When the gas-phase dissociative ionization e⁻ + Hf(OMe)2 → Hf(OMe) + OCH3⁺ (rearranged) + 2 e⁻ is calculated with ωB97M-V//ωB97X-D3(BJ) (remark: not checked against measurements), the Eth (thermochemical, 0 K) is 12.30 eV.
We ran B2GP-PLYP-D3(BJ)//ωB97X-D3(BJ) on the gas-phase dissociative ionization e⁻ + Mo(Me-amd) → Mo + Me-amd⁺ (rearranged) + 2 e⁻ (Me-amd: N,N'-dimethylacetamidinato) (remark: not checked against measurements) and found that its Eth (thermochemical, 0 K) is 10.99 eV.
We ran RPBE//r2SCAN+rVV10 on the reaction OH* + aniline → NHPh* + H2O (surface group's replacement) on hydroxylated wurtzite ZnO(0001), with 5.6 bridging OH per nm² (1.08 nm² cell) (remark: not checked against measurements; the polar slab has an unscreened field) and found that its E(separated products, best site found) − E(separated reactants) is 0.50 eV.
We ran ωB97M-V/SMD//B3LYP-D4 with no outer waters on the aqueous equilibrium [TaO(OH)4(H2O)]⁻ + C6H6O2 ⇌ [TaO(C6H4O2)(OH)2(H2O)]⁻ + 2 H2O (ligand, in any protonation state: catecholate) (remark: not checked against measurements, and ωB97M-V/SMD's mean absolute error on binding constants is 8.1 log units) and found that its log Keq at 25 °C is 9.0 and its standard reaction Gibbs energy at 25 °C is -51.3 kJ/mol.
We ran rev-vdW-DF2 on the reaction CH2CH* → CH2* + CH* on Si/Ti-terminated C54-TiSi2(131) (axes a < b < c) (remark: this method missed its lab check) and found that its activation barrier relative to the adsorbed reactant is 1.23 eV.
We ran r2SCAN+rVV10 on antiparallel bilayer ZrSe2 with AbC AcB stacking (anions in capital letters, lowest plane first, gate-doped equally from both sides, carrier distribution at 300 K, atoms not allowed to move, steps give the vacuum over the slab relative to that under it, both extrapolated to the plane equidistant from the topmost and bottommost atoms) (remark: this method missed its lab check) and found that its potential step at a hole density of 3×10¹³ cm⁻² is 29.8 mV, its potential step at a hole density of 1×10¹³ cm⁻² is 38.6 mV, its potential step at a hole density of 0.3×10¹³ cm⁻² is 51.7 mV, its electrostatic potential step without doping is 64.2 mV, its electrostatic potential difference across the stack at an electron concentration of 0.3×10¹³ cm⁻² is 44.8 mV and its electrostatic potential difference across the stack at an electron concentration of 1×10¹³ cm⁻² is 26.0 mV.
We ran LDA on r2SCAN+rVV10 geometries on a shorted capacitor of wurtzite Ga0.67Sc0.33N (0001) between N-ended MoN(0001) electrodes (8 cation planes thick, ordered alloy with zigzag chains of the rarer cation, NiAs-type MoN strained to fit the film, abrupt single-domain model) (remark: not checked against measurements; an electrode reconstructed) and found that its E⊥ in the film (normal to the film plane, negative if opposing P) is -1.2 MV/cm.
When gaseous TaHCl2 (name: dichlorohydridotantalum) is calculated with ωB97M-V//ωB97X-D3(BJ) (remark: not checked against measurements), the vertical ionization energy is 8.10 eV, the adiabatic ionization energy is 7.83 eV and the vertical electron affinity EA_v is 1.00 eV.